DFT results

crystal & space group & method & result \\
\hline
SrAgScTe₃ & Pnma, No. 62 & r2SCAN+rVV10 & electric field gradient (EFG) V_zz at silver nuclei 1.02 ×10²¹ V/m²; electric field gradient asymmetry η at the silver nucleus 0.08; electric field gradient (EFG) V_zz at strontium nuclei 2.46 ×10²¹ V/m²; electric field gradient asymmetry η at the strontium nucleus 0.81; unsigned quadrupole coupling constant (QCC) of Sr 18.2 MHz; highest Sr NQR frequency 2.86 MHz \\
RbCd(CO₃)F & P6̄m2, No. 187 & r2SCAN meta-GGA & electric field gradient (EFG) V_zz at carbon nuclei 3.11 ×10²¹ V/m²; electric field gradient asymmetry η at the carbon nucleus 0.00; electric field gradient (EFG) V_zz at oxygen nuclei 10.6 ×10²¹ V/m²; electric field gradient asymmetry η at the oxygen nucleus 0.52; unsigned quadrupole coupling constant (QCC) of O 6.55 MHz; highest O NQR frequency 1.88 MHz \\
ZnTeO3 & P21/c & r2SCAN meta-GGA & electric field gradient (EFG) V_zz at zinc nuclei 6.35 ×10²¹ V/m²; electric field gradient asymmetry η at the zinc nucleus 0.57; unsigned quadrupole coupling constant (QCC) of Zn 18.7 MHz; highest Zn NQR frequency 5.32 MHz; electric field gradient (EFG) V_zz at tellurium nuclei -46.6 ×10²¹ V/m²; electric field gradient asymmetry η at the tellurium nucleus 0.31 \\
SrLa₂C & P3̄m1, No. 164 & r2SCAN meta-GGA & electric field gradient (EFG) V_zz at strontium nuclei -7.53 ×10²¹ V/m²; electric field gradient asymmetry η at the strontium nucleus 0.00; unsigned quadrupole coupling constant (QCC) of Sr 55.6 MHz; highest Sr NQR frequency 9.26 MHz; electric field gradient (EFG) V_zz at lanthanum nuclei -5.19 ×10²¹ V/m²; electric field gradient asymmetry η at the lanthanum nucleus 0.00 \\
LaPdGa & Pnma & r2SCAN meta-GGA & electric field gradient (EFG) V_zz at lanthanum nuclei 5.84 ×10²¹ V/m²; electric field gradient asymmetry η at the lanthanum nucleus 0.72; unsigned quadrupole coupling constant (QCC) of La 29.1 MHz; highest La NQR frequency 5.89 MHz; electric field gradient (EFG) V_zz at palladium nuclei 15.3 ×10²¹ V/m²; electric field gradient asymmetry η at the palladium nucleus 0.03 \\
CsZnIn₂Br₅ & I4/mcm, No. 140 & r2SCAN+rVV10 & electric field gradient (EFG) V_zz at cesium nuclei -1.11 ×10²¹ V/m²; electric field gradient asymmetry η at the cesium nucleus 0.00; unsigned quadrupole coupling constant (QCC) of Cs 0.092 MHz; highest Cs NQR frequency 0.020 MHz; electric field gradient (EFG) V_zz at zinc nuclei -1.47 ×10²¹ V/m²; electric field gradient asymmetry η at the zinc nucleus 0.00 \\
Ti2WAl & P4/mmm & r2SCAN meta-GGA & electric field gradient (EFG) V_zz at titanium nuclei 0.41 ×10²¹ V/m²; electric field gradient asymmetry η at the titanium nucleus 0.00; unsigned quadrupole coupling constant (QCC) of Ti 2.43 MHz; highest Ti NQR frequency 0.521 MHz; electric field gradient (EFG) V_zz at tungsten nuclei 17.1 ×10²¹ V/m²; electric field gradient asymmetry η at the tungsten nucleus 0.00 \\
KAlSiS₄ & I4̄, No. 82 & r2SCAN+rVV10 & electric field gradient (EFG) V_zz at potassium nuclei 1.61 ×10²¹ V/m²; electric field gradient asymmetry η at the potassium nucleus 0.00; unsigned quadrupole coupling constant (QCC) of K 2.35 MHz; highest K NQR frequency 1.18 MHz; electric field gradient (EFG) V_zz at aluminum nuclei 0.73 ×10²¹ V/m²; electric field gradient asymmetry η at the aluminum nucleus 0.00 \\
LaCuTe₂ & P2/m, No. 10 & r2SCAN+rVV10 & electric field gradient (EFG) V_zz at copper nuclei 1.40 ×10²¹ V/m²; electric field gradient asymmetry η at the copper nucleus 0.22; unsigned quadrupole coupling constant (QCC) of Cu 7.46 MHz; highest Cu NQR frequency 3.76 MHz \\
NaTlOsF₆ & P312, No. 149 & r2SCAN meta-GGA & electric field gradient (EFG) V_zz at fluorine nuclei 13.9 ×10²¹ V/m²; electric field gradient asymmetry η at the fluorine nucleus 0.47 \\
Ca2Rh2In & C2/c & r2SCAN meta-GGA & electric field gradient (EFG) V_zz at indium nuclei -13.2 ×10²¹ V/m²; electric field gradient asymmetry η at the indium nucleus 0.65; unsigned quadrupole coupling constant (QCC) of In 246 MHz; highest In NQR frequency 39.6 MHz \\
MnRhGeO₆ & P4₂nm, No. 102 & r2SCAN+U & electric field gradient (EFG) V_zz at manganese nuclei 1.48 ×10²¹ V/m²; electric field gradient asymmetry η at the manganese nucleus 0.60; unsigned quadrupole coupling constant (QCC) of Mn 11.8 MHz; highest Mn NQR frequency 3.34 MHz; electric field gradient (EFG) V_zz at rhodium nuclei -13.9 ×10²¹ V/m²; electric field gradient asymmetry η at the rhodium nucleus 0.17 \\
Mg₂Au₄ZnGe & R3̄m, No. 166 & r2SCAN meta-GGA & electric field gradient (EFG) V_zz at magnesium nuclei 0.09 ×10²¹ V/m²; electric field gradient asymmetry η at the magnesium nucleus 0.00; unsigned quadrupole coupling constant (QCC) of Mg 0.455 MHz; highest Mg NQR frequency 0.137 MHz; electric field gradient (EFG) V_zz at zinc nuclei -0.12 ×10²¹ V/m²; electric field gradient asymmetry η at the zinc nucleus 0.00 \\
Ba₂Ru₇O₁₈ & P1̄, No. 2 & r2SCAN meta-GGA & electric field gradient (EFG) V_zz at barium nuclei 4.78 ×10²¹ V/m²; electric field gradient asymmetry η at the barium nucleus 0.98; unsigned quadrupole coupling constant (QCC) of Ba 27.3 MHz; highest Ba NQR frequency 15.7 MHz \\
K₃Ba₂PaO₆ & C2/m, No. 12 & r2SCAN meta-GGA & electric field gradient (EFG) V_zz at barium nuclei 17.7 ×10²¹ V/m²; electric field gradient asymmetry η at the barium nucleus 0.12; unsigned quadrupole coupling constant (QCC) of Ba 101 MHz; highest Ba NQR frequency 50.6 MHz; electric field gradient (EFG) V_zz at protactinium nuclei 18.6 ×10²¹ V/m²; electric field gradient asymmetry η at the protactinium nucleus 0.15 \\
Ni9CuAl2 & P4/mmm & r2SCAN meta-GGA & electric field gradient (EFG) V_zz at copper nuclei -0.29 ×10²¹ V/m²; electric field gradient asymmetry η at the copper nucleus 0.00; unsigned quadrupole coupling constant (QCC) of Cu 1.54 MHz; highest Cu NQR frequency 0.771 MHz; electric field gradient (EFG) V_zz at aluminum nuclei -0.14 ×10²¹ V/m²; electric field gradient asymmetry η at the aluminum nucleus 0.00 \\